Calculated properties

formula	symmetry	system	method	ε∞ (IPA+SOC)
HgU2O7	No. 12	gap: HSE06, wavelength: 589, thickness: 500	PBE with spin-orbit coupling, by independent particles and with the shift to HSE06's gap	7.13